At the r2SCAN+rVV10 level, monoclinic (P21/c) ZrO2:Ge, 6.25% cation substitution, dopants in successive adjacent cation planes perpendicular to the polar phase's c direction (unstrained Zr30Ge2O64 supercell) shows a mean Bader charge of Ge of 2.52 e, a mean Bader charge of Zr of 2.68 e and a mean Bader charge of O of -1.34 e.
According to r2SCAN+rVV10, Ge-doped t-Hf0.5Zr0.5O2 (P42/nmc, 6.25% Ge on cation sites) (film constrained in plane to the (111) net of the polar phase, biaxially strained by -2%, own lowest-energy orientation, alloy modeled by one Hf15Zr15Ge2O64 SQS) (remark: the tetragonal cell is distorted, and is tetragonal only on average) has a mean Bader charge of Ge of 2.51 e, a mean Bader charge of Hf of 2.73 e, a mean Bader charge of Zr of 2.70 e and a mean Bader charge of O of -1.35 e.